First-principles data

r²SCAN with HSE06 band edges predicts that interstitial Se in spinel magnesium scandium selenide has a ZPL (e⁻ capture at q = +1) of 1.81 eV, a reorganization energy for electron capture by the q = +1 defect of 0.36 eV, a mean phonon energy of the q → q − 1 electron-capture transition with q = +1 of 26 meV, a lower bound on the HR factor for electron capture at charge +1 of 13.8, a classical electron capture barrier for charge state +1 of 1.46 eV and an emission peak energy for radiative electron capture in charge state +1 of 1.45 eV. DFT-r2SCAN gives a neutral missing B atom in β-manganese monoboride (B-rich) an unrelaxed defect formation energy of 2.40 eV and a net moment change of 2 μB. DFT-r2SCAN gives Cu2CdSiSe4 [Pmn21] a formation energy per atom of -0.5 eV atom⁻¹. r²SCAN with HSE06 band edges gives an interstitial H atom in YBO2Se [Cmc21, orthorhombic] a (+/-) charge transition level above the VBM of 1.21 eV and a (+/-) charge transition level below the CBM of 2.07 eV. DFT-r2SCAN predicts that the (010) surface of TmCd3 [Cmcm] (ending in Cd over Tm) has an electron work function of 3.6 eV. DFT-HSE06 predicts that the Al–S complex (Al_Hf–S_O) in monoclinic hafnium(IV) oxide (remark: Al_Hf–S_O(+7) has rearranged away from the named sites; the host may rearrange around Al_Hf–S_O(+7); Al_Hf–S_O(+7) may not be converged; the host may rearrange around Al_Hf(+1); the host may rearrange around S_O(+6); S_O(+6) may not be converged; a level of Al_Hf–S_O may be missing) has a pair binding energy (energy released on pairing) for Al_Hf (q = +1) + S_O (q = +6) → (Al_Hf-S_O) (q = +7) of 3.65 eV. r²SCAN+U gives a randomly mixed alloy of CaCo0.75Mg0.25Si2O6 [C2/c, monoclinic] an average Co–O bond length of 2.10 angstrom and an average Mg–O bond length of 2.08 angstrom. DFT-HSE06 gives a random alloy of Mo0.938Cr0.062Te2 [P63/mmc] a theoretical energy band gap of 0.8 eV. r²SCAN+rVV10 gives LiPbVO4 [P21/m, monoclinic] a single-layer ionisation potential of 6.01 eV, a monolayer electron affinity χ of 2.18 eV, a layer height h from lowest to highest nucleus of 5.07 angstrom, an interlayer spacing in the crystal of 6.77 angstrom and a d_min (interlayer, atom to atom) of 2.75 angstrom. DFT-r2SCAN predicts that a (1 1 1) slab of MnFe3B4 [Pmm2, orthorhombic] (top layer 2 B, then 2 Fe) has an electron work function of 5.0 eV. DFT-r2SCAN gives a (1 0 0) slab of Ba2CaSeO6 [Fm-3m, cubic] (top layer O, then 2 Ba, from the bulk band edges) a VBM depth below vacuum of 4.2 eV. r²SCAN with HSE06 band edges predicts that interstitial H in B2AsP [P-4m2] has a ZPL (e⁻ capture at q = +1) of 1.14 eV, a reorganization energy for electron capture by the q = +1 defect of 0.25 eV, a mean phonon energy of the q → q − 1 electron-capture transition with q = +1 of 123 meV, a lower bound on the HR factor for electron capture at charge +1 of 2.0, a classical electron capture barrier for charge state +1 of 0.79 eV and an emission peak energy for radiative electron capture in charge state +1 of 0.89 eV. DFT-r2SCAN gives the (001) surface of Co5B16 [Pmma] (ending in B (out of 3 B) over B, 2 Co, half a plane of B, 2 B, 4 B, 2 B (out of 3 B) and 2 B) a surface energy σ of 2.6 J m⁻². DFT-HSE06 predicts that a substitutional N impurity at the O site in alpha-Ga4GeO8 [C2/m, monoclinic] (site 4i at 0.11 0 0.7) has a ZPL for capture of a valence-band hole (initial charge state -1) of 2.65 eV, a structural relaxation energy after a defect of charge -1 captures a hole of 1.07 eV, a mean phonon energy of the q → q + 1 hole-capture transition with q = -1 of 60 meV, a lower bound to the Huang-Rhys S factor for hole capture at a centre in charge state -1 of 17.8, a classical barrier ΔEb for non-radiative hole capture in the -1 charge state of 0.58 eV and a luminescence peak if a centre of charge -1 captures a hole radiatively of 1.58 eV. r²SCAN with HSE06 band edges predicts that a substitutional Cl impurity at the O site in CaCl2-type platinic oxide (in equilibrium with the phases into which the crystal would decompose) (remark: further charges may be stable) has a formation energy E_f of the defect with charge +1 for a Fermi level at the top of the valence band of 1.96 eV. r²SCAN+rVV10 gives ScSBr [Pmmn, orthorhombic] a layer exfoliation energy of 13.7 meV/Å², an exfoliation energy per atom of 44 meV per atom, a single-layer ionisation potential of 7.01 eV and a monolayer electron affinity χ of 4.51 eV. DFT-r2SCAN predicts that the (11-20) surface of Ba6SrZr(BO3)6 [R-3] (ending in half a plane of Ba2O2 over Ba) has an occupied surface-state level above the bulk VBM of 0.28 eV and a direction-averaged surface stress (tensile positive) of 0.6 N/m. DFT-r2SCAN predicts that the (100) surface of Ti5O2 [C2/c] (ending in Ti over O, Ti, Ti and Ti) has a surface energy σ of 2.1 J m⁻². PBE0 predicts that the N–Sr complex (N_O–Sr_La) in hexagonal lanthanum sesquioxide [P-3m1, trigonal] (remark: the host may rearrange around N_O–Sr_La(+4); N_O–Sr_La(+4) may not be converged) has a (4+/3+) charge transition level above the VBM of 1.85 eV. DFT-r2SCAN predicts that the (10-1) surface of Na3SbO4 [P2/c] (ending in O over O and Na3Sb) has a change in distance of the outermost O atoms from the slab midplane on relaxation of 0.12 angstrom. r²SCAN+rVV10 with HSE06 band edges gives interstitial Te in ordered Cd0.5Zn0.5Te [P-4m2, tetragonal] a PL band width W(300 K) for electron capture by the +1 state of 0.22 eV. DD-RSH-CAM gives a substitutional Sb impurity at the Ge site in Li2GeO3 (lithium metagermanate) [Cmc21, orthorhombic] a (+/-) charge transition level above the VBM of 5.41 eV and a (+/-) charge transition level below the CBM of 2.68 eV. r²SCAN with HSE06 band edges predicts that a substitutional N impurity at the O site in GaGeO3 [P-31m, trigonal] has an unpaired electron count at charge 0 of 1 and an unpaired electron count at charge -1 of 0.00. DFT-r2SCAN predicts that an isolated Sr solute atom in TaRhGe [Pnma, orthorhombic] (remark: it replaces Ta; with a chemical potential of -0.65 eV for the replaced atom) has a solution energy relative to the elemental solute of 1.34 eV.